We ran rev-vdW-DF2 on Al(MeCp)Cl adsorbed on Al-terminated D023-ZrAl3(110) and found that its shortest interfacial Al–Zr bond, adsorbate Al to surface Zr is 2.71 Å, its shortest aluminum-aluminum bond from adsorbate to surface is 2.83 Å, its shortest interfacial Cl–Al bond, adsorbate Cl to surface Al is 2.41 Å, its length of the longest C-C bond within the adsorbed species is 1.49 Å, its longest Al–C bond in the adsorbed species is 2.44 Å and its aluminum–chlorine bond length in the adsorbate is 2.39 Å.

When OH adsorbed on F-precovered Ir(211) with 14.6 F atoms per nm² (slab cell with a surface area of 1.09 nm²) is calculated with optB88-vdW//rev-vdW-DF2 (remark: the same calculation in rev-vdW-DF2 missed its lab check on clean surfaces; the layer rearranges into a higher form than its reference, and a lower one may exist; the layer has a lower arrangement that the search missed), the formation energy relative to H2O(g) and H2(g) is 0.30 eV and the adsorption energy difference from the bare surface (positive if weaker) is 1.01 eV.